Calculated properties

BiSbCl8 (No. 62) / HSE06 hybrid DFT / computed band gap Eg: 2.60 eV
SiB12C2 (No. 8) / HSE06 hybrid DFT / computed band gap Eg: 1.82 eV
Zn2OTe (P1) / r²SCAN+rVV10 / computed band gap Eg: 0.00 eV
Sr2NiRhO6 (No. 87) / r²SCAN+U / computed band gap Eg: 0.60 eV